DFT results

AgZn2AlS4 (space group #121) by r2SCAN meta-GGA → phononic thermal conductivity κ_ph parallel to the crystallographic a axis at room temperature from the BTE at the r2SCAN level 4.65 W/(m·K), lattice thermal conductivity along the b axis at room temperature (BTE, r2SCAN) 4.65 W/(m·K), κ_ph ∥ c (300 K, BTE, r2SCAN) 3.56 W/(m·K), r2SCAN BTE mean free path Λ_50 at 50% thermal conductivity accumulation at room temperature 98.1 nm, isotopically pure average lattice thermal conductivity at room temperature (r2SCAN, BTE) 4.36 W/(m·K), fractional four-phonon contribution to the inverse lifetime of heat-carrying phonons at room temperature from Boltzmann transport theory at the r2SCAN level 23.3 %